Calculated properties

We ran LAK on r2SCAN geometries on an O atom (bonded to 3 In and 1 Zn; 2.63 Å from the defect) at an O vacancy holding one H (charge +1; as H on metal; the missing O was bonded to 3 In and 1 Zn; nearest metals Zn at 1.8 Å, In at 2.2 Å, In at 2.3 Å, In at 2.5 Å and Zn at 3.0 Å) in amorphous-phase InGaZnO4 (remark: such values missed their lab check; a learned potential made the glass) and found that its quadrupole coupling C_Q of ¹⁷O is 1.62 MHz.

We ran ωB97M-V/C-PCM//B3LYP-D4 on the cleavage of the Y–O bond by H3PO4 in water for the Y(OH)F(H2O)-OY(OH)2(H2O) cluster model of Y2O3 (microsolvated by 3 extra waters, 1 mol/L etchant, metal binds the entering ligand first) (remark: this method missed its lab check; the change with temperature is unreliable; the vibrations don't confirm a saddle; the metal has fewer neighbors than in many solids, so may react far more easily than its film; the metal may hold too few waters; ωB97M-V's barriers on metals are below measured ones; forms with a further bridge, which can be much lower, were left out) and found that its log10 of the Eyring rate per bond in s⁻¹ (80 °C, 1 mol/L of etchant) is 9.7 and its log10 of the Eyring rate per bond in s⁻¹ (160 °C, 1 mol/L of etchant) is 10.4.

When vacancy-assisted manganese migration in Mo2N (space group I4_1/amd) (replacing molybdenum, with a molybdenum-site vacancy as its partner) is calculated with RPBE on r2SCAN geometries, the magnetic moment of Mn (at the transition state) is 2.42 μB.

We ran r2SCAN + spin-orbit coupling on LaNiBN (space group P4/nmm) (r2SCAN-optimized geometry) and found that its ballistic conductance per area (across the (001) plane) is 0.453 ×10¹⁵ S/m², its ballistic conductance per area (across the (100) plane) is 0.682 ×10¹⁵ S/m², its ballistic conductance per area (across the (110) plane) is 0.694 ×10¹⁵ S/m², its ballistic conductance per area (across the (101) plane) is 0.647 ×10¹⁵ S/m² and its ballistic conductance per area (across the (111) plane) is 0.667 ×10¹⁵ S/m².

We ran transition-state theory on rev-vdW-DF2//r2SCAN+rVV10 on the reaction O-H* + Si2H6 → O-SiH3* + SiH4 on amorphous Al2O3 with 7.2×10¹⁴ OH/cm² (A = 1.11 nm², P = 10 Pa) (remark: this method missed its lab check on sticking probabilities; includes a surface proton's move; one patch of a glass that a learned potential made; other bonds change too; the slab has a lower form) and found that its Arrhenius activation energy of the reaction from the adsorbed state (250 °C) is 0.94 eV and its log10 of the rate constant of the reaction from the adsorbed state in s⁻¹ (250 °C) is 2.6.

We ran DFT-PBEsol on the band of the twist of CH2 bonded to C and N (one mode per cell) at the reacting site after the step Si-H* + Hf(NEtMe)4 → Si-NEtMe* + HfH(NEtMe)3 on Si(100)-(2×1), with one H on each dimer atom (1.2 nm² cell) (remark: not checked against measurements; the product may have lower forms) and found that its infrared intensity (per cell, field normal to the surface) is 1.3 km/mol.

When a Ga atom (bonded to 4 O at 1.83 to 1.92 Å; 0.4 Å into the β-Ga2O3 from the interface) in a stack of amorphous Al2O3 on the (-201) surface of β-Ga2O3 is calculated with HSE06 ΔSCF (remark: atoms' shifts narrowly missed their lab check; one small model of the interface; the glass has partly ordered), the core-level Ga 2p binding-energy shift (relative to the mean line inside the β-Ga2O3) is 0.24 eV.

When substitutional N at the Se site in a freestanding 2H-WSe2 monolayer under a tensile biaxial strain of 4% is calculated with hybrid DFT (HSE06) (remark: not checked against measurements), the formation energy when neutral (from N2 gas and solid Se) is 1.99 eV.

When an O atom (bonded to 4 In; 3.51 Å from the defect) at interstitial H (charge +1; as a hydroxyl; nearest metals Zn at 2.4 Å, Zn at 2.5 Å, In at 2.6 Å, In at 2.7 Å and In at 2.9 Å) in amorphous InZnO_x (In/Zn = 2/1) is calculated with HSE06 on r2SCAN geometries (remark: such values missed their lab check; a learned potential made the glass), the quadrupole coupling C_Q of ¹⁷O is -2.32 MHz.

We ran hybrid DFT (HSE06) on an O atom (bonded to 2 Si at 1.64 to 1.65 Å with an angle of 133°; 2.6 Å into the amorphous SiO2 from the Si/SiO2 interface at the channel's upper face) in a stack of HfO2/SiO2 on Si(001) (model 2) (remark: one small model of the interface) and found that its intrinsic-atomic-orbital (IAO) charge of O (ground state) is -0.92 e.

When CH2CH* → CH2C* + H* on Rh(111) is calculated with r2SCAN+rVV10//rev-vdW-DF2 (remark: not checked against measurements; the slab's lower magnetic state isn't used), the reaction energy (each species adsorbed separately) is -0.53 eV.

When an isolated pair of neutral Y and Pt atoms (lowest electronic state found) is calculated with scalar-relativistic r2SCAN, the highest occupied orbital energy (0.35 Å apart) is -4.88 eV, the highest occupied orbital energy (0.4 Å apart) is -2.99 eV, the highest occupied orbital energy (0.45 Å apart) is -2.35 eV, the highest occupied orbital energy (0.5 Å apart) is -2.45 eV, the highest occupied orbital energy (0.6 Å apart) is -3.39 eV and the highest occupied orbital energy (0.7 Å apart) is -3.16 eV.

We ran ωB97M-V//ωB97X-D3(BJ) on the gas-phase ion-pair formation e⁻ + mmp → CH3OCH2C(O)CH3⁺ + CH3⁻ + e⁻ (parent molecule: 1-methoxy-2-methyl-2-propoxyl radical) (remark: not checked against measurements) and found that its thermochemical threshold energy at 0 K is 9.13 eV.

When an O atom (neighbours In at 2.09 Å (which has 3 O), In at 2.20 Å (5 O), In at 2.27 Å (6 O), In at 2.31 Å (6 O); 3.32 Å from the defect) at an O vacancy (charge +1; the missing O was bonded to 3 In; nearest metals In at 1.7 Å, In at 2.1 Å, In at 2.7 Å, In at 3.0 Å and In at 3.5 Å) in amorphous mixed oxide of indium, gallium and zinc in the atomic proportions 10:1:1 is calculated with DFT (r2SCAN) (remark: not checked against measurements; a learned potential made the glass; the structure isn't a minimum in HSE06; this form is never the stable one in HSE06), the isotropic ¹⁷O hyperfine coupling is -34.6 MHz, the principal ¹⁷O hyperfine value (smallest in size) is -22.8 MHz, the principal ¹⁷O hyperfine value (middle in size) is -23.0 MHz and the principal ¹⁷O hyperfine value (largest in size) is -58.0 MHz.

We ran DLPNO-CCSD(T)/CBS//B3LYP-D4 plus ωB97M-V/SMD solvation on the neutral hydrolysis of the B–O bond of the borosilicate glass model cluster B(OH)F–OSi(OH)3 in water (associative reaction in pure water with 3 more waters included explicitly) (remark: this method missed its lab check; the change with temperature is unreliable) and found that its log10 of the Eyring rate per bond in s⁻¹ (80 °C, in pure water) is 5.9 and its log10 of the Eyring rate per bond in s⁻¹ (160 °C, in pure water) is 5.5.

When the Sb_{S} defect in zincblende CdS (space group F-43m) is calculated with DD-RSH-CAM, the distance from the Sb atom to its nearest neighbour, S (charge +5) is 2.43 Å, the displacement of the Sb atom from the lattice site (charge +5) is 2.07 Å, the distance from the Sb atom to its nearest neighbour, S (charge +3) is 2.48 Å, the displacement of the Sb atom from the lattice site (charge +3) is 1.51 Å, the distance from the Sb atom to its nearest neighbour, S (charge +1) is 2.51 Å and the displacement of the Sb atom from the lattice site (charge +1) is 0.74 Å.

We ran ωB97X-D3(BJ) on the transition state of the gas-phase reaction HF + SiH3OSiOSiH3 → SiHF(OSiH3)2 (singlet path; second reactant: a molecular model of a twofold Si, which is a silylene; surface modeled: silica) and found that its magnitude of the imaginary frequency is 1284 cm-1 and its total Hirshfeld charge on the first reactant's atoms is -0.07 e.

We ran HSE06-D3(BJ)//r2SCAN+rVV10 on the reaction O-H* + MoO2Cl2 → O-MoO2Cl* + HCl at a full inhibitor layer of bis(dimethylamino)dimethylsilane (bound by SiMe2(NMe2)2 + H* → SiC4H12N* + C2H7N; 2.3 per nm²) on monoclinic ZrO2(-111), hydroxylated (4.5 bridging OH per nm²) (slab cell with a surface area of 1.33 nm²) (remark: not checked against measurements; an unconfirmed saddle; the reference layer relaxed to a lower form) and found that its transition-state energy (relative to the separated reactants) is 1.25 eV, its activation barrier (from the adsorbed state) is 1.71 eV and its shift of the transition-state energy by the inhibitor (inhibited less uninhibited surface, each at its best site) is 3.58 eV.

We ran r2SCAN-D4//rev-vdW-DF2 on gaseous BiI3 in the saturated vapor over solid BiI3 (layered structure, space group R-3, 2 formula units per primitive cell) (remark: the same calculation in rev-vdW-DF2 missed its lab check on differences between like compounds; melting and decomposition are ignored) and found that its mole fraction (at the temperature where the vapor pressure is 1 Torr) is 1.

When the gas-phase reaction AlMeCl2(NHMe2) → AlMeCl2 + HNMe2 is calculated with ωB97M-V//PBE0-D3(BJ) (remark: this method missed its lab check), the bond dissociation enthalpy at 298 K is 155.7 kJ/mol, the Gibbs energy of reaction at 298 K and 1 bar is 105 kJ/mol, the Gibbs energy of reaction at 500 K and 1 bar is 71 kJ/mol and the Gibbs energy of reaction at 700 K and 1 bar is 37 kJ/mol.

We ran r2SCAN-D4//ωB97X-D3(BJ) on the electron-induced dipolar dissociation of gaseous InBr3(C2H4) into Br⁻ and InBr2(C2H4)⁺ (remark: not checked against measurements) and found that its thermochemical threshold energy at 0 K is 7.08 eV.

We ran hybrid DFT (HSE06) on self-trapped holes (a peroxide at charge +2) in amorphous In-Zn oxide (In:Zn = 1:5) (on atoms within a few Å of an O site at the top of the valence band, originally bonded to Zn at 1.90 Å, Zn at 1.98 Å, Zn at 1.98 Å, Zn at 2.18 Å, Zn at 2.29 Å, Fermi level at the conduction band minimum, against the perfect film) (remark: a learned potential made the glass; not checked against measurements, and a related check on crystals missed; one site in one model) and found that its formation energy (charge +2) is 2.72 eV.

We ran DFT (r2SCAN) on the Ge_{N} defect in hexagonal GaN (total magnetization (μB): 0 for q = +5, 1 for q = +4, metastable minimum for q = +4) (remark: it has rearranged away from the named sites; the same atoms are lower as another defect; one charge is never the lowest (negative U); an unsure charge correction) and found that its mass-weighted displacement ΔQ between the charge states (+5/+4) is 5.29 amu^½ Å and its largest displacement of an atom between the charge states (+5/+4) is 0.42 Å.

We ran rev-vdW-DF2 on SiCl2F2 adsorbed on Si-terminated MnP-type RhSi(011) (axes b < a < c) (remark: this method missed its lab check) and found that its adsorption energy (negative if bound) is -0.37 eV and its formation energy (against HF(g), SiH4(g), HCl(g) and H2(g)) is -4.50 eV.

We ran DFT (r2SCAN) on a Zn atom (bonded to 4 O at 1.95 to 2.04 Å) (the lower in coupling of 2 such) in amorphous In-Zn oxide (In:Zn = 1:1) (defect-free, quenched sample 1) (remark: such values missed their lab check; a learned potential made the glass) and found that its quadrupole coupling C_Q of ⁶⁷Zn is 10.8 MHz and its field-gradient asymmetry η is 0.71.

We ran rev-vdW-DF2//r2SCAN+rVV10 on tricarbonyl(trimethylenemethane)ruthenium adsorbed on a full inhibitor layer of trimethoxy(propyl)silane (bound by Si(nPr)(OMe)3 + H* → SiC5H13O2* + CH4O; 2.0 per nm²), less one molecule per cell, on amorphous TiO2 with 4.1×10¹⁴ OH/cm² (slab cell with a surface area of 1.46 nm²) (remark: not checked against measurements; one patch of a glass that a learned potential made) and found that its molecular adsorption energy (negative if bound) is -0.68 eV.

We ran RPBE on rescaled rev-vdW-DF2 geometries on Si-terminated C49-TiSi2(021) with one Ti atom 4.2 Å below the surface replaced by P (axes a < c < b, P relaxes off the site) (remark: the same calculation in rev-vdW-DF2 missed its lab check on pure metals; the real surface would probably be partly covered by its own adatoms) and found that its substitution energy (P taken from gaseous PH3 minus 3/2 H2, Ti returned to solid Ti) is 4.11 eV.

We ran r2SCAN+rVV10 on antipolar orthorhombic (Pbca) ZrO2 with Al on 6.25% of the cation sites and compensating vacancies on 1.56% of the O sites (clamped to the polar phase's (111) plane at 0% biaxial strain, in its own lowest orientation, one quasi-random Zr30Al2O63 cell) (remark: not checked against measurements) and found that its theoretical band gap (counting any defect levels) is 4.13 eV.

We ran PBE0-D3(BJ) on gaseous TeMe(SiMe3) and found that its dipole moment is 1.81 D, its HOMO energy is -5.79 eV, its theoretical HOMO-LUMO gap is 5.21 eV, its zero-point energy is 389.1 kJ/mol, its standard entropy at 298 K is 442 J/(mol K) and its harmonic wavenumber of the strongest infrared band is 861 cm-1.

We ran DFT (r2SCAN) on BaRu3Sn6 (space group Cmcm) (r2SCAN-relaxed structure, c < a < b) and found that its ballistic conductance per area (across the (111) plane) is 0.287 ×10¹⁵ S/m².

We ran r2SCAN+rVV10 on r2SCAN geometries on (111) cleavage through a layer of substitutional Au on Al sites in Al (space group Fm-3m) (gold sheet concentration 3.63/nm², equivalent to 1 in every 4 primitive planar cells, neutral supercell, split at an interlayer distance of 2.30 Å) (remark: the same calculation in r2SCAN missed its lab check) and found that its change in the relaxed work of separation per Au atom (its segregation energy from the crystal to the new surface, negative if it embrittles) is -0.22 eV and its relative change in the relaxed work of separation (from the pure crystal's) is -5.9 %.

We ran transition-state theory on rev-vdW-DF2//r2SCAN+rVV10 on the reaction TiCl4 → TiCl3* + Cl* at a full inhibitor layer of acetylacetone (enol) (bound by Hacac → C5H7O2* + ½ H2; 3.4 per nm²), less one molecule per cell, on bare TiN(100) slab (A = 1.78 nm², P = 10 Pa) (remark: not checked against measurements; from a constrained structure, not a true saddle; the adsorbed precursor is ionized, so this holds only at about one per cell; the rate leaves out the wait in a deeper state, so may be far too fast; the top may be a constrained point on the way into the layer; with estimated vibrations) and found that its log10 of the net rate per site in s⁻¹, ignoring competing reactions (150 °C) is 4.1, its log10 of the net rate per site in s⁻¹, ignoring competing reactions (250 °C) is 3.6 and its log10 of the net rate per site in s⁻¹, ignoring competing reactions (350 °C) is 3.2.